First-principles data

We ran HSE06 on B_N in tetragonal Ba2CoAgN in P4/mmm (1 out of 6) and found that its DOS within ~0.4 eV of EF is 0.422 states/eV per atom.
We ran HSE06 on the (100) surface of Ag2HgGeTe4 in I-42m (12.7 Å film) and found that its E_vac − E_VBM is 5.91 eV.
When Sc2Ni2GaSi in C2/m is calculated with PET-OMat-S (machine-learned potential), the average volume per atom is 14.8 A^3/atom.
When hexagonal Ti4C2PSe in P-6m2 is calculated with HSE06 (remark: doubtful: it includes the strain energy of another functional's geometry), the heat of formation is -1.19 eV/atom.
We ran HSEsol on tetragonal CaIrCoSi2 in I-4m2 and found that its DOS within ~0.2 eV of EF is 0.235 states/eV per atom.
When V_Y^{×} in cubic YZrZn4 in F-43m (relative to the pure elements, supercell of 24 atoms) is calculated with r2SCAN, the E_f is 1.84 eV.
When Au_Hf in orthorhombic-II HfO2 (1 out of 8) is calculated with r2SCAN+rVV10, the substitution energy is 13.15 eV.
When a (1 0 0)-oriented surface of tetragonal Ti2Bi in I4/mmm (thickness t = 10.2 Å) is calculated with HISS, the electron work function is 3.90 eV.
When orthorhombic In2Ag2Au2BiSb in Amm2 is calculated with rMS-RPBEl (remark: doubtful: it includes the strain energy of another functional's geometry), the energy relative to the composition-weighted average of In2Au4BiSb and In2Ag4BiSb in their Amm2 forms is -1.181 meV/atom.
We ran r2SCAN on H_i^{×} in trigonal AcHgO6I in P312 (relative to the pure elements, supercell of 27 atoms) and found that its E_f is 2.00 eV.
When Ni substituting for Ir (next to 12 Ir) in RuIr in P-6m2 (25% Ni) is calculated with HSE06, the DOS within ~0.4 eV of EF is 0.685 states/eV per atom.
Measurements on bulk Cu5Sn (phase not stated) find a band gap of 0 eV (metallic, no gap). When a (1 0 0)-oriented surface of orthorhombic Cu5Sn in Cmmm (thickness t = 3.8 Å) is calculated with HSE06, the theoretical band gap Eg is 0.00 eV.
We ran HSEsol on a (11-20)-cut slab of PdAuCuSn2 (ca. 9 Å thick, in the ordered crystal's own setting) and found that its electron work function is 4.63 eV.
When Bi_Cd (site 5 of 7) in rhombohedral Cd7Se6Te in R3m (1 out of 21) is calculated with PBEsol (remark: doubtful: it includes the strain energy of another functional's geometry), the substitution energy is 1.66 eV.
When V_Pd^{×} in tetragonal MgLa2Pd2 in P4/mbm (30-atom simulation cell) is calculated with r2SCAN+D3(BJ)-ATM, the DOS within ~0.4 eV of EF is 0.696 states/eV per atom.
When Ta substituting for Mo (site 3 of 3) in WMo3Se4Te4 in Pmm2 (1 in 6) is calculated with rVV10 (remark: doubtful: the moment doesn't fit the electron count, so bands are partly filled on this k-mesh), the M_tot per cell is 0.802 μ_B and the largest atomic spin magnetic moment is 0.200 μ_B.
We ran SOGGA on tetragonal CsClF in I4/mmm (remark: doubtful: it includes the strain energy of another functional's geometry) and found that its heat of formation is -1.85 eV/atom.
When Pd substituting for Ni in Fe5Pt3Ni2 in P4/mmm (25% Pd) is calculated with PBEsol, the largest atomic spin magnetic moment is 2.831 μ_B.
We ran MACE-MPA-0 (machine-learned potential) on monoclinic Pd8Si2S in C2/m (remark: doubtful: it relaxed to a cell whose proportions differ from the given one's by over 8%) and found that its incompressibility is 132 GPa.
We ran PBEsol on trigonal Au3Cu2 in P-3m1 and found that its lattice constant a is 4.212 Å, its lattice parameter c is 5.210 Å, its D_calc is 14.90 g/cm3, its mean distance to the closest neighbouring atom is 2.570 Å and its average distance d_avg from Au to the 6 nearest atoms is 2.632 Å.
When V_Ru^{×} (site 2 of 2) in tetragonal Sc5Ru4Ga in P4/mmm (relative to the pure elements, supercell of 40 atoms) is calculated with OFR2 (remark: doubtful: it includes the strain energy of another functional's geometry), the E_f is 1.14 eV.
We ran r2SCAN on a (10-10)-oriented surface of trigonal MgYNi2Ga2 in P-3m1 (thickness t = 7.2 Å) and found that its mean distance to the closest neighbouring atom is 2.461 Å, its slab thickness between the outermost nuclei is 5.776 Å and its closest atom–atom distance is 2.282 Å.
When a neutral Ti vacancy in Ba2LaTi2O7 in I4/mmm (24-atom cell) is calculated with WC, the DOS within ~0.4 eV of EF is 0.517 states/eV per atom.
When Lu_Sc (4-fold site) in monoclinic Sc2CrC2 in C2/m (1 out of 12) is calculated with PBEsol, the substitution energy is 0.26 eV.
We ran r2SCAN+SOC on a (0 0 1)-oriented surface of tetragonal ordered Ta0.8Nb0.2C in I4/m (thickness t = 8.9 Å) (remark: doubtful: it includes the strain energy of another functional's geometry) and found that its specific surface energy is 1.61 J/m².
When monoclinic Li7Mg5Ni4Ag2 in Cm is calculated with MACE-MPA-0 (machine-learned potential), the average volume per atom is 15.5 A^3/atom.
We ran OFR2 on Zr_Ti in tetragonal SrTiIr in P4/nmm (1 out of 8) (remark: doubtful: it includes the strain energy of another functional's geometry) and found that its substitution energy is 0.13 eV.
We ran r2SCAN on Ge_In in monoclinic RbInAs in C2/m (1 out of 12) (remark: doubtful) and found that its substitution energy is 1.24 eV.
When V_Ge^{×} (site 2 of 9) in trigonal ordered Sn0.4375Ge0.5625 in P3m1 (in the germanium-rich limit, using a cell of 48 atoms) is calculated with PBEsol (remark: doubtful), the E_f is 1.08 eV.
We ran PBEsol on cubic Po4S5O3 in P-43m and found that its heat of formation is -0.04 eV/atom.
When the (010) surface of Ag2H2F5 in Immm (4.8 Å film) is calculated with r2SCAN, the electron work function is 7.41 eV.
We ran r2SCAN on a (0 0 1)-oriented surface of monoclinic BaSiSe3 in C2/m (thickness t = 21.3 Å) and found that its electron affinity (EA) is 2.47 eV.